{"formula": "ordered GaAs0.5Sb0.5", "sg": "R3m", "case": "phosphorus at the antimony position (site 2 of 2), 1 in 8", "xc": "r2SCAN meta-GGA", "lattice constant a [Å]": 4.146, "lattice constant c [Å]": 40.62, "mean distance from the doped site to its 4 nearest neighbours [Å]": 2.407, "change in volume per atom [%]": -2.287}
{"formula": "PdTiGe", "sg": "P-62m", "case": "(10-10) surface plane, 18.9 Å film", "xc": "DFT (PBEsol)", "work function [eV]": 4.4}